Simulation summary

Crystal; Space group; Theory; Remark; net magnetic moment μ [Bohr magnetons per atom]
Y4V3SiO16; Cm; r2SCAN+U; the magnetic order is undecided; 0.04
GdIn3Ga8F36; P321; DFT (r2SCAN); the magnetic order is undecided; 0.15
Rb2CaHgF6; P21/c; DFT (r2SCAN); -; 0.00
BaGd7Sc8HO15; No. 8; DFT (r2SCAN); the magnetic order is undecided; 0.22
TlCl; No. 141; r2SCAN+rVV10; -; 0.00
Hf2TaNbC4; No. 10; DFT (r2SCAN); -; 0.00
InGa2AlO6; C2/c; DFT (r2SCAN); -; 0.00
Ba3SnSi3Se; No. 9; r2SCAN+rVV10; -; 0.00
Nb3Pd2Pt5Au2; No. 8; DFT (r2SCAN); -; 0.00
Sc8B8N3Cl; No. 160; DFT (r2SCAN); -; 0.00
CsZr8W60Bi8; No. 65; r2SCAN+rVV10; the magnetic order is undecided; 0.04
HfTi2Ir5; No. 38; DFT (r2SCAN); -; 0.00
TaCoGe; No. 216; DFT (r2SCAN); -; 0.00
YCu2ScTeSe3; No. 156; hybrid DFT (HSE06); -; 0.00
Ba2MgPoO6; Fm-3m; DFT (r2SCAN); -; 0.00
WRu; P-3m1; DFT (r2SCAN); -; 0.00
Bi8In3RuTa4O27F; No. 1; hybrid DFT (HSE06); -; 0.00
Hf4ZrN4; No. 87; DFT (r2SCAN); -; 0.00
Dy3GaO6; No. 36; DFT (r2SCAN); 4f moments left out; 0.00
Cu15Zn8InGe8S32; No. 81; r2SCANh; -; 0.00
La6Si2O3N6; P-1; r2SCAN+rVV10; -; 0.00
Sc2Ta3Hg2GaB10; No. 156; DFT (r2SCAN); -; 0.00
Ba2Cu2Te; R-3m; DFT (PBEsol); -; 0.00
Ba11As4Se5; No. 9; DFT (r2SCAN); -; 0.00